Simulation summary

crystal  space group  case  functional  remark  formation energy per atom [eV atom⁻¹]
orthorhombic ordered TaW<sub>0.5</sub>Mo<sub>0.5</sub>C<sub>2</sub>  Amm2  -  DFT (PBEsol)  -  -0.24
trigonal AlBNP  P3m1  -  DFT (r2SCAN)  doubtful: it includes the strain energy of another functional's geometry  -0.07
trigonal MoReSe<sub>3</sub>Te  P3m1  -  DFT (r2SCAN)  doubtful: it includes the strain energy of another functional's geometry  -0.32
orthorhombic Hf<sub>2</sub>LaO<sub>7</sub>Sc  Immm  C2 ordering, 67% unlike pairs  DFT (r2SCAN)  doubtful: it includes the strain energy of another functional's geometry  -3.83
orthorhombic Si<sub>2</sub>TaV  Immm  -  DFT (r2SCAN)  doubtful: it includes the strain energy of another functional's geometry  -0.24
tetragonal PdRu  P4/mmm  -  DFT (PBE)  -  0.28
trigonal CrN<sub>2</sub>Ta  P3m1  -  PET-OMat-S (machine-learned potential)  -  -0.66
rhombohedral Ge<sub>4</sub>LiNi<sub>6</sub>  R-3m  -  DFT (PBE)  -  -0.32
trigonal ordered InSe<sub>0.25</sub>S<sub>0.75</sub>  P3m1  -  DFT (r2SCAN)  doubtful: it includes the strain energy of another functional's geometry  -0.71
rhombohedral Al<sub>8</sub>Ca<sub>2</sub>FePr<sub>3</sub>  R3m  -  DFT (PBE)  -  -0.31
monoclinic ordered Pd<sub>2</sub>Ge<sub>0.5</sub>Si<sub>0.5</sub>  C2/m  -  MACE-MPA-0 (machine-learned potential)  -  -0.51
rhombohedral Fe<sub>2</sub>LaO<sub>6</sub>Ru  R3  -  DFT (PBEsol)  -  -1.66